RuAlSi2P5 (P1) by r2SCAN meta-GGA -> heat of formation -0.42 eV per atom
Ga2GeS (P-4m2), (112) surface plane by r2SCAN meta-GGA -> surface energy 0.59 J/m²
RaPdSi (P21/c) by r2SCAN meta-GGA -> net magnetic moment μ 0.00 Bohr magnetons per atom
Au2GeP3 (Pc) by r2SCAN meta-GGA -> energy above the lowest-energy combination of other phases 31 meV per atom, density of states at the Fermi level 0.30 per eV per atom
Zr5PbB8Bi (P3m1) by r²SCAN+rVV10 -> D_calc 7.80 g cm⁻³, energy above the lowest-energy combination of other phases 57 meV per atom, cohesive energy per atom 6.61 eV per atom, density of states at the Fermi level 0.24 per eV per atom
NbMo3B5 (Cmcm) by revTPSS -> D_calc 8.15 g cm⁻³, density of states at the Fermi level 0.31 per eV per atom
iron monosilicide (C2/m), As in dilute solid solution by r2SCAN meta-GGA -> enthalpy of solution of As 0.35 eV, ΔH_sol(As) at saturation 0.46 eV, change in crystal volume on incorporating a single arsenic impurity 3.2 Å³, heat of solution at saturation minus that from the element 0.11 eV
KCuSe (Pnma) by r²SCAN+rVV10 -> net magnetic moment μ 0.00 Bohr magnetons per atom